Calculated properties

With DFT-LDA, we obtain for orthorhombic Sn₂Si₅C (Cmm2, No. 35) an energy of formation of 0.4 eV per atom.
Calculations on CsRbAu2I2F4 (Cm) with AM05 (remark: doubtful: it includes the strain energy of another functional's geometry) yield an energy of formation of -1.4 eV per atom.
Calculations on orthorhombic CsCdZn₃As₃ (cesium cadmium zinc arsenide) (Pmm2, No. 25) with PET-OMAD-S (machine-learned potential) yield an energy of formation of -0.3 eV per atom.
Calculations on monoclinic BaSnAs (barium tin arsenide) (P2₁/m, No. 11) with DFT-LDA (remark: doubtful: it includes the strain energy of another functional's geometry) yield an energy of formation of -0.7 eV per atom.
With optPBE-vdW, we obtain for rhombohedral ordered Cd₀.₅Zn₀.₅Al₂O₄ (R3m, No. 160) an energy of formation of -2.7 eV per atom.
With r2SCAN meta-GGA, we obtain for monoclinic TaTi₃Si₄ (tantalum titanium silicide) (Pm, No. 6) an energy of formation of -0.7 eV per atom.
With DFT (PBEsol), we obtain for tetragonal TiPt₅P (titanium platinum phosphide) (P4/mmm, No. 123) an energy of formation of -0.7 eV per atom.
Calculations on tetragonal YRh₃P (yttrium rhodium phosphide) (I4mm, No. 107) with mBEEF yield an energy of formation of -1.0 eV per atom.